Sr2Pt2Al3 (space group C2/m)
functional: HSE06
formation energy: -0.91 eV atom⁻¹

orthorhombic Al2CuIr (space group Cmme, #67)
functional: PBEsol
formation energy: -0.67 eV atom⁻¹